CH3CH(CH3)NCHC(ads) → CH3C(CH3)NCHC(ads) + H(ads) on Si-terminated NiSi2(111)
functional: optB88-vdW//rev-vdW-DF2
remark: not checked against measurements
reaction energy for separately adsorbed reactants and products: 0.87 eV

gaseous MoCp⁻, septet, anion of: (cyclopentadienyl)molybdenum
functional: B2GP-PLYP-D3(BJ)//ωB97X-D3(BJ)
remark: the quintet is spin-contaminated, so the true gap may differ much
quintet electronic energy relative to the septet: 0.54 eV

amorphous In-Ga-Zn-O (In:Ga:Zn = 2:1:1), O atom (bonded to 2 In and 1 Ga; to 3 In and 1 Ga without the defect; 3.40 Å from the defect) at an O vacancy holding two H (charge +2; as one H on metal and a hydroxyl; the missing O was bonded to 2 Ga and 1 Zn; nearest metals Ga at 1.8 Å, Ga at 1.9 Å, Zn at 2.1 Å, Ga at 2.5 Å and Ga at 3.7 Å)
functional: LAK on r²SCAN geometries
remark: such values missed their lab check; a learned potential made the glass
NQCC C_Q for ¹⁷O: -3.89 MHz

clean monoclinic HfO2(-111) slab, surface Hf atom (bonded to 6 O, and to O of the adsorbate; 0.9 Å below the adsorbate-free surface's top heavy atom; one of 3 alike) beside intact adsorbed Mo(CO)6, coverage 0.76 per nm²
functional: PBEsol ΔSCF on r²SCAN+rVV10 geometries
remark: its lab check passed, but had no case like this; less sure for a transition metal in a compound
hafnium 4f7/2 core-electron binding energy shift (ΔCEBE) from the same level in the substrate: 0.04 eV

parallel HfSe2 (top)/ZrSe2 (bottom) bilayer along the AbC AbC → AbC BcA sliding path, sites lettered from the bottom, anions in capitals, strained to a common lattice
functional: optB86b-vdW
remark: not checked against measurements
in-plane lattice constant: 3.745 Å
change in the electrostatic potential rise from the vacuum below to the vacuum above: -27.7 mV
out-of-plane 2D switchable polarisation (magnitude of ΔPz/2): 0.123 pC/m

amorphous Si3N4 with 4.3 NH2 and 4.3 NH per nm², RuO4 adsorbed on a full inhibitor layer of 1,2,4-triazole (bound by triazole + NH2* → C2H2N3* + NH3; 3.4 per nm²), less one molecule per cell,, 1.16 nm² cell, gas at 10 Pa
functional: transition-state theory on HSE06-D3(BJ)//r²SCAN+rVV10
remark: not checked against measurements; one patch of a glass that a learned potential made; the slab has a lower form; with estimated vibrations
log10(θ) at adsorption-desorption equilibrium for the intact molecule, 250 °C, reactions ignored: -6.2

bare Mo(110) versus amorphous SiO2 with 4.1 F per nm², initial uptake of MoCl5 after the inhibitor (dimethylamino)trimethylsilane (100 Pa; a layer with a one-molecule gap in each cell wherever it stays), precursor at 10 Pa
functional: transition-state theory on rev-vdW-DF2//r²SCAN+rVV10 (no better than guessing on published processes)
remark: this method missed its lab check on sticking probabilities; first steps on ideal surfaces, not a film's selectivity; one patch of a glass that a learned potential made; the limits are for a further step that takes 1 s or no time; the slab has a lower form; this approach missed its lab check on selectivity; uptake on Mo(110) may be too high; uptake on fluorinated SiO2 is rough
lower limit of log10 of the uptake rate on Mo(110) over that on fluorinated SiO2 (250 °C): 11.5
lower limit of log10 of the uptake rate on Mo(110) over that on fluorinated SiO2 (400 °C): 10.1
lower limit of log10 of the uptake rate on Mo(110) over that on fluorinated SiO2 (550 °C): 9.1
upper limit of log10 of the uptake rate on Mo(110) over that on fluorinated SiO2 (250 °C): 15.2
upper limit of log10 of the uptake rate on Mo(110) over that on fluorinated SiO2 (400 °C): 15.8
upper limit of log10 of the uptake rate on Mo(110) over that on fluorinated SiO2 (550 °C): 16.2

tetragonal (P42/nmc) HfO2 with Sc on 3.12% of the cation sites and F on 1.56% of the anion sites, stress-free, one quasi-random Hf31ScO63F cell
functional: HSE
remark: not checked against measurements; the tetragonal cell is distorted, and is tetragonal only on average
smallest of the three pseudocubic lattice parameters: 5.069 Å
second-longest pseudocubic lattice parameter: 5.093 Å
pseudocubic long-axis length: 5.203 Å

coincidence interface of Si-terminated CoSi2(111) with two sheets of graphene, matched at 3:7 surface cells, rotated by 10.9°, graphene strained by 0.1% and 0.1%
functional: rev-vdW-DF2
remark: not checked against measurements; an idealized interface
work of separation between the interfacial CoSi2 layer and the rest of the CoSi2: 3.23 J/m²

the aqueous equilibrium [Fe(H2O)6]³⁺ + HS⁻ ⇌ [Fe(HS)(H2O)5]²⁺ + H2O, ligand, in any protonation state: sulfide
functional: ωB97M-V/C-PCM//B3LYP-D4 with no outer waters
remark: the same calculation in ωB97M-V/SMD missed its lab check
binding constant expressed as log10 K at 25 °C: 25.0

gallium nitride, H-In pair (H_i–In_Ga), charge -1, Cs symmetry
functional: r²SCAN
mean H–Ga distance over 2 neighbors of the defect H atom in a 72-site cell with one k-point: 1.835 Å
total spin magnetic moment: 0 μ_B

monoclinic ZrO2 (P21/c), La on Zr's site, charge +1, spin 1, about C1 symmetry, nucleus: O with 2 Zr at 2.05 to 2.24 Å, 1 O at 2.29 Å and 1 La at 2.36 Å, with the most spin, mean of 2 alike
functional: PBEsol on HSE06 geometries
remark: a lower, rearranged state exists
isotropic hyperfine interaction with the oxygen-17 nucleus: -18.4 MHz
uniaxial hyperfine constant b of the oxygen-17 nucleus (A∥ = a + 2b): -32.2 MHz
CQ(¹⁷O): -6.46 MHz
N↑ − N↓ in the atom's Voronoi cell: 0.415 electrons

gaseous MnCl(CO)2, name: dicarbonylchloromanganese
functional: CCSD(T)//ωB97X-D3(BJ)
remark: not checked against measurements; a ground state's spin is unsure
adiabatic EA: 1.73 eV
vertical detachment energy (VDE) of the anion: 2.14 eV

clean GaP(001)-2×4 with mixed dimers, reaction GaCl(g) → GaCl* (adsorption of a growth species), 2.36 nm² cell
functional: r²SCAN+rVV10
remark: a bond of the slab itself opens; its k-points omit Γ, so the gap may be too wide
highest occupied level of the slab (before adsorption, relative to vacuum): -4.89 eV
lowest unoccupied level of the slab (before adsorption, relative to vacuum): -3.42 eV
highest occupied level of the slab (with the molecule adsorbed, relative to vacuum): -5.27 eV
lowest unoccupied level of the slab (with the molecule adsorbed, relative to vacuum): -3.81 eV

interstitial O in non-crystalline In-Ga oxide of metal ratio In:Ga = 1:2
functional: DD-PBE0
remark: a learned potential made the glass; not checked against measurements, and a related check on crystals missed
σ of ε(0/-2) over sites: 0.20 eV
site-to-site standard deviation of the charge transition level ε(0/-2) relative to the VBM: 0.21 eV

gas-phase dissociation GaMe2(CH2SiMe3) → GaMe(CH2SiMe3) + CH3
functional: B2GP-PLYP-D3(BJ)//ωB97X-D3(BJ)
remark: not checked against measurements
0 K bond dissociation energy: 3.19 eV